HSE06 hybrid DFT run on BaPd2Sb2 (P4/nmm, tetragonal), (100) face, slab thickness = 7.1 Å finished: DOS within ~0.2 eV of EF = 0.501 states/eV per atom
HISS run on Al5Co2NiRu2, slab model of the (11-20) surface, film thickness ~8 Å, plane indexed on the ordered lattice finished: DOS within ~0.2 eV of EF = 0.298 states/eV per atom